Simulation summary

## Ag2HgGeTe3Se (space group Cm), (11-2) surface
HSE06, as a correction to r2SCAN+rVV10 results
HSE06 ionisation potential (IP) for the lowest-energy facet: 5.26 eV
HSE06 electron affinity: 4.65 eV

## MoCoB (space group Pnma), compare: mixture
PBEsol against the same mixture relaxed again results
energy above the competing phase assemblage at the GGA-PBEsol level: -46 meV/atom

## Hf2Co2Ga (space group Immm)
DFT-r2SCAN results
mass density: 11.63 g/cc
energy relative to competing phases: 78 meV/atom
cohesive energy per atom: 5.40 eV per atom
DOS(E_F): 0.57 per eV per atom

## Ti3AsN (space group Cmcm), (130) surface
DFT-r2SCAN results
surface energy σ: 1.37 J/m^2

## (151) LaSn₂ surface (space group Cmmm)
DFT-r2SCAN results
E_vac − E_F: 3.33 eV

## Sc2Ge2O7 (space group Fd-3m), (100) surface
r2SCAN+rVV10 results
remark: a learned potential puts a cut that couldn't be used 0.37 J/m² lower
semilocal EA: 3.56 eV
semilocal IP: 7.83 eV

## (201) TaNbO₅ surface (space group Pnma)
DFT-r2SCAN results
ionization potential: 7.40 eV

## LaPd2Pt3 (space group P6/mmm), interstitial H
DFT-r2SCAN results
E_b of one added H atom: -0.31 eV
lattice volume expansion due to a single hydrogen interstitial: 3.6 Å3
change in total magnetization of the cell upon insertion of one H atom: 0.00 Bohr magnetons

## Zr₃OsO (space group Cmcm)
DFT-r2SCAN results
calculated VBM–CBM gap: 0.00 eV

## Pb₂Bi₂NiTi₃O₁₂ (space group P1)
r2SCAN+U results
ΔE_f: -2.23 eV per atom

## Sc₃In₂Se₆ (space group C2/m)
r2SCAN+rVV10 results
net spin moment: 0.00 μB per atom

## (101̄2) HgHf₄N₃ surface (space group P6₃/mmc)
DFT-r2SCAN results
surface energy σ: 1.98 J/m^2

## V₁₈Cr₁₈Ge₁₈C₁₇ (space group P3̄m1), treated as non-magnetic
DFT-r2SCAN results
ΔE_f: -0.21 eV per atom

## (104) Rb₂AgIn₇ surface (space group P4mm)
DFT-r2SCAN results
surface energy σ: 0.49 J/m^2

## (001) Ti₄CO₅ surface (space group C2/m)
the study of adsorption in HSE06+D4 (starting from r2SCAN's structures) results
energy of adsorption of OH from the D4-corrected HSE06 hybrid functional: -2.00 eV

## InAlO3 (space group P63/mmc), gap: HSE06, wavelength: 589, thickness: 500
r2SCAN with independent particles and HSE06's gap, where absorption reaches 1 per μm results
remark: by direct transitions alone, 0.34 eV above the indirect gap
E(α = 1 μm⁻¹): 4.40 eV